Simulation summary

We ran ωB97M-V//r2SCAN+rVV10 with a CCSD(T) cluster correction on the reaction O-H* + SiH(NMe2)3 → O-Si(NMe2)3* + H2 (first ligand exchange) on α-cristobalite SiO2(101) with 4.9 single silanols per nm² (1.63 nm² cell) (remark: not checked against measurements) and found that its reactant adsorption energy (negative if bound) is -0.99 eV, its reaction energy from separated reactants to separated products is -1.91 eV, its energy change from separated reactants to products still adsorbed on the surface is -1.97 eV and its desorption energy E<sub>des</sub> (gaseous product) is 0.06 eV.

We ran RPBE//r2SCAN+rVV10 on the reaction C2H4(g) → C2H4* (addition to dangling bonds; one C atom bonds to each site) at an atom of a step's edge and a top atom bonded to it (bare C and bare Si) on bilayer-stepped 4H-SiC(0001), otherwise H-saturated (2.62 nm² surface cell) (remark: not checked against measurements) and found that its reactant adsorption energy (negative if bound) is 0.01 eV and its reaction energy from separated reactants to product is -1.66 eV.

We ran HSE06-D3(BJ)//r2SCAN+rVV10 on the reaction Si2H6(g) → SiH3* + SiH3* (dissociative adsorption) at two neighbouring rebonded atoms at a step's foot (bare Si and bare Si) on otherwise H-terminated Si(001)-(2×1) with rebonded SB steps (4.73 nm² surface cell) (remark: not checked against measurements) and found that its reactant adsorption energy (negative if bound) is -0.59 eV and its reaction energy from separated reactants to product is -2.96 eV.

When the reaction Si2H6(g) → Si2H5* + H* (dissociative adsorption) at the two atoms of one dimer (bare Si and bare Si) on clean Si(001)-2×1, with one Ge atom in the nearest like top site that isn't bonded to the site (2.36 nm² cell) is calculated with rev-vdW-DF2//r2SCAN+rVV10 (remark: not checked against measurements), the reactant adsorption energy (negative if bound) is -0.61 eV and the reaction energy from separated reactants to product is -2.28 eV.